Calculated properties

## ordered In$_{1.5}$Al$_{0.5}$O$_{3}$ (R3), neutral Al vacancy ($\mathrm{V_{Al}}$), 40-atom simulation cell
DFT-PBE results
total magnetic moment per cell: 3 μ_B
largest local spin magnetic moment μ$_{spin}$: 0.286 μ_B

## ilmenite-type GeO$_{3}$Zn, Al replacing Ge ($\mathrm{Al_{Ge}}$), 1 out of 8
PBEsol+D3 results
remark: doubtful: the run may have ended in a false, metastable or unconverged electronic or spin state
total magnetic moment per cell: 0.000 μ_B
largest local spin magnetic moment μ$_{spin}$: 0.000 μ_B

## ordered Ge$_{1.5}$Si$_{1.5}$N$_{4}$ (P$\bar{6}$), neutral Ge vacancy ($\mathrm{V_{Ge}}$), 42-atom simulation cell
DFT-PBE results
remark: doubtful: the moment doesn't fit the electron count, so bands are partly filled on this k-mesh
total magnetic moment per cell: 2.846 μ_B
largest local spin magnetic moment μ$_{spin}$: 0.459 μ_B

## La$_{5}$O$_{9}$Y (R3), P replacing O ($\mathrm{P_{O}}$) (site 2 of 5), 1 out of 18
DFT-PBEsol results
total magnetic moment per cell: 1 μ_B
largest local spin magnetic moment μ$_{spin}$: 0.491 μ_B

## Al$_{2}$O$_{8}$TaV (Cm), neutral O vacancy ($\mathrm{Vac_{O}}$) (site 7 of 8), 36-atom simulation cell
DFT-r2SCAN results
total magnetic moment per cell: 2 μ_B
largest local spin magnetic moment μ$_{spin}$: 0.927 μ_B

## ordered Mg$_{0.25}$Zn$_{0.75}$S (P3m1), neutral Zn vacancy ($\mathrm{V_{Zn}}$) (site 1 of 3), 32-atom simulation cell
DFT-PBEsol results
remark: doubtful: the moment doesn't fit the electron count, so bands are partly filled on this k-mesh
total magnetic moment per cell: 1.477 μ_B
largest local spin magnetic moment μ$_{spin}$: 0.183 μ_B

## InGa2AlO6 (R3), Cd substituting for Al, 1 in 4
DFT (LDA) results
total magnetic moment per cell: 1 μ_B
largest local spin magnetic moment μ$_{spin}$: 0.151 μ_B

## ordered Mg$_{0.25}$Zn$_{0.75}$O (Cm), Mn replacing Zn ($\mathrm{Mn_{Zn}}$) (site 1 of 3), (11$\bar{2}$0)-oriented, in-plane biaxial strain of -2.4%, 1 of 12 sites doped
DFT-r2SCAN results
total magnetic moment per cell: 5 μ_B
largest local spin magnetic moment μ$_{spin}$: 3.931 μ_B